DFT results

AlZn<sub>2</sub>Ba (R-3m), neutral vacancy on the Al sublattice, 32-atom cell
functional: r2SCAN
mean outward relaxation of the nearest neighbours around the defect: -0.090 angstrom
maximum host-atom displacement: 0.124 angstrom

ZnBeGe<sub>2</sub>As<sub>4</sub> (I-4)
functional: PBEsol
orientationally averaged effective hole mass (harmonic average): 0.124 mₑ
Hill-averaged shear modulus G<sub>H</sub>: 46.18 GPa
Young's modulus E in the Hill approximation: 114.1 GPa
second-order elastic constant C<sub>11</sub>: 114.4 GPa
second-order elastic constant C<sub>12</sub>: 50.70 GPa

AlTa<sub>5</sub>Si<sub>2</sub> (I4/mcm), neutral antisite Ta on the Al sublattice, 32-atom cell
functional: HSE06
DOS within ~0.4 eV of E<sub>F</sub>: 0.271 states/eV per atom

TiCoAl2 (R3m), (11-20) surface, 4.3 Å film
functional: r2SCAN
WF: 3.9 eV

(110) RbPS<sub>3</sub> surface (Immm), 16.1 Å film
functional: HSE06
ionization potential (IP): 5.9 eV

ZnAgPt<sub>2</sub>Sc<sub>4</sub> (R-3m), neutral antisite Sc on the Pt sublattice, 32-atom cell, from the pure elements
functional: HSE06
remark: doubtful: it includes the strain energy of another functional's geometry
energy of formation: 3.9 eV

kesterite-type ZnCu<sub>2</sub>GeTe<sub>4</sub>, Hf at the Cu position (site 2 of 2), 1 in 8
functional: r2SCAN
substitutional energy: 0.3 eV

(100) In<sub>5</sub>AgSb surface (I4mm), 8.2 Å film
functional: PBEsol
remark: doubtful: the cells may differ in a second way, such as a distortion that only some of them made, so their differences needn't come from the stated change
mean nearest-neighbour distance: 2.991 angstrom
geometric slab thickness excluding atomic radii: 8.872 angstrom
smallest interatomic separation: 2.849 angstrom

rhombohedral perovskite AlBiO<sub>3</sub>, P at the Al position, 25% P
functional: vdW-DF3-opt1
calculated maximum gap around the Fermi energy: 2.674 eV
calculated HOMO-LUMO gap: 2.674 eV

beta-cristobalite-type GeO2 (I-42d), (110) surface, 5.4 Å film
functional: PBE0@PBE
electron affinity (EA): 4.7 eV

Sc6PTe3Se2 (C2/m), neutral Te vacancy (site 1 of 2), 36-atom cell, from the pure elements
functional: r2SCAN+SOC
remark: doubtful: it includes the strain energy of another functional's geometry
energy of formation: 3.7 eV

Ag3PSe4 (Pmn21), (100) surface, 3.9 Å film
functional: HSE12
remark: doubtful: it includes the strain energy of another functional's geometry
γ<sub>surf</sub>: 0.4 J m-2

WAlO4 (C2/m)
functional: HSE06
E<sub>form</sub>: -2.5 eV per atom

(110) AuRuTi<sub>2</sub> surface (P4/mmm), 6.4 Å film
functional: PET-OMat-S (machine-learned potential)
γ<sub>surf</sub>: 1.6 J m-2

Sn<sub>2</sub>MgCaO<sub>6</sub> (R3)
functional: HSE06
calculated electronic band gap: 4.5 eV

(100) InAg<sub>2</sub>Au<sub>3</sub> surface (Pmmn), 4.8 Å film
functional: PBEsol
remark: doubtful
DOS within ~0.2 eV of E<sub>F</sub>: 0.421 states/eV per atom